First-principles data

| formula | symmetry | case | theory | remark | result |
|---|---|---|---|---|---|
| SrMg4Ge3 | P4/mmm | - | HISS | - | density of states within about 0.4 eV of the Fermi energy 0.091 states/eV per atom |
| Cs₂InCrI₃Cl₃ | Fmm2 | - | DFT-PBEsol | - | harmonic average of the effective mass of holes over crystal directions 0.260 m₀; highest Γ-point phonon frequency of the simulation cell 293.8 cm⁻¹; maximum site-projected spin moment 2.837 Bohr magnetons |
| TeAsCl | P3m1 | 2D form, 2 layers | DFT (LDA) | - | me* 0.20 m₀ |
| Ni₂InGa₂(0001) slab | P3̄m1 | 9.7 Å film | WC | doubtful: it includes the strain energy of another functional's geometry | specific surface energy 1.5 J/m^2 |